Computed values

| Crystal | Case | Functional | Remark | Result |
|---|---|---|---|---|
| non-crystalline SiO2 with 4.1 surface OH groups per square nanometer | reaction C3H9OSi* + H* → C3H10OSi at a full inhibitor layer of (dimethylamino)trimethylsilane (bound by SiMe3(NMe2) + H* → SiC3H9* + C2H7N; 2.8 per nm²), 1.45 nm² cell | ωB97M-V//r2SCAN+rVV10 | r2SCAN+rVV10 missed its lab check on layers' densities and losses; one patch of a glass that a learned potential made; the slab has a lower form | reaction energy ΔE, products in the adsorbed state 1.45 eV; E_rxn, separated final state 2.17 eV; E_des of the gaseous product 0.72 eV |
| the reaction CH2C(C)C(CH2)CH2* + O* → CH2C(C)C(CH)CH2* + OH* on Ru(10-15) | - | rev-vdW-DF2 | not checked against measurements | ΔrE for separately adsorbed species 0.17 eV |
| bare (001) face of tetragonal-phase SrTiO3, terminated by a SrO plane | etch step COF2(g) → COF (on 1 O and 2 Sr) + F (on 3 Sr and 1 Ti) (COF2 breaking its C-F bond), 1.21 nm² cell | HSE06-D3(BJ)//r2SCAN+rVV10 | not checked against measurements | product energy with respect to the separated reactants -3.94 eV |
| bare (100) face of TiN | reaction HfCl4 → HfCl4* (between the inhibitors) at a full inhibitor layer of butanal (bound by butanal → C4H7O* + ½ H2; 5.6 per nm²), less one molecule per cell,, 1.78 nm² cell | optB88-vdW//r2SCAN+rVV10 | not checked against measurements | reaction energy to the adsorbed products, relative to the separated reactants -1.83 eV |
| SiClCH3(a) → CH3(a) + SiCl(a) at the Si-terminated TaSi2(10-12) surface | - | r2SCAN+rVV10//rev-vdW-DF2 | not checked against measurements | ΔrE for separately adsorbed species -0.43 eV |
| non-crystalline HfO2 with 6.7 surface OH groups per square nanometer | reaction HfCl4 → HfCl3* + Cl* at a full inhibitor layer of butylamine (bound by BuNH2 + OH* → C4H10N* + H2O; 4.2 per nm²), less one molecule per cell,, 1.19 nm² cell | r2SCAN+rVV10 | not checked against measurements; one patch of a glass that a learned potential made | reaction energy to the adsorbed products, relative to the separated reactants -1.85 eV |
| reaction Rh(EtCp)(cod)* → Rh(cod)* + (EtCp)* on Rh(211) | cod: 1,5-cyclooctadiene | optB88-vdW//rev-vdW-DF2 | this method puts whole depositions too far uphill | ΔrE for separately adsorbed species -1.74 eV |
| NH2/NH-terminated amorphous Si3N4 (4.3 NH2/nm², 4.3 NH/nm²) | reaction N-[C2H6ClSi]* + MoO2Cl2 → N-MoOCl2(O[C2H6ClSi])* at a full inhibitor layer of dichlorodimethylsilane (bound by SiMe2Cl2 + H* → SiC2H6Cl* + HCl; 2.6 per nm²), 1.16 nm² cell | optB88-vdW//r2SCAN+rVV10 | not checked against measurements; its edge-sharing tetrahedra may be unusually reactive; one patch of a glass that a learned potential made; the slab has a lower form | reaction energy to the adsorbed products, relative to the separated reactants -0.68 eV |
| N2* dissociation to 2 N* on Mo(321) | - | RPBE//rev-vdW-DF2 | not checked against measurements | ΔrE for separately adsorbed species -1.61 eV |
| step HF* + O* → OH* + F* on the (211) facet of Ir | - | r2SCAN+rVV10//rev-vdW-DF2 | not checked against measurements | ΔrE for separately adsorbed species -0.73 eV |
| AlCl(a) → Al(a) + Cl(a) dissociation step on the W(110) facet | - | r2SCAN+rVV10//rev-vdW-DF2 | this method puts whole depositions too far uphill | ΔrE for separately adsorbed species -0.20 eV |
| reaction Mo(N(CH3)2)4(NH2)* → Mo(N(CH3)2)4(NH)* + H* on Mo/N-terminated β-Mo2N(001) | - | RPBE//rev-vdW-DF2 | this method puts whole depositions too far uphill | ΔrE for separately adsorbed species -0.35 eV |
| non-crystalline Al2O3 with 7.2 surface OH groups per square nanometer | reaction Mo(C6H6)2 → Mo(C6H6)* + C6H6 at a full inhibitor layer of aniline (bound by aniline + OH* → C6H6N* + H2O; 4.5 per nm²), less one molecule per cell,, 1.11 nm² cell | r2SCAN+rVV10 | not checked against measurements; a structure isn't fully relaxed; one patch of a glass that a learned potential made; the slab has a lower form | reaction energy to the fully separated products, referenced to the separated reactants 1.54 eV |
| surface reaction HCOOH_ads → CHOH_ads + O_ads on single-crystal Ni(111) | - | r2SCAN+rVV10//rev-vdW-DF2 | not checked against measurements | ΔrE for separately adsorbed species 0.02 eV |
| reaction AlH(CH3)2* → Al(CH3)2* + H* on Al-terminated θ-CuAl2(001) precovered with 6.8 CH3 per nm² | 1.46 nm² cell | optB88-vdW//rev-vdW-DF2 | this method puts whole depositions too far uphill; the surface itself rearranges; the layer rearranges into a higher form than its reference, and a lower one may exist | ΔrE for separately adsorbed species 0.31 eV |
| the reaction C2H2* → 2 CH* on Si-terminated Mo5Si3(110) | - | rev-vdW-DF2 | not checked against measurements | ΔrE for separately adsorbed species 0.11 eV |